Task: estimate the PBEsol result for BeHg3Te2S2 (Cmm2) (remark: doubtful: the cell and its end members may not have kept one structure).
Answer: ΔE_mix vs. P-43m BeHg3Te4 and P-43m BeHg3S4 30.57 meV atom⁻¹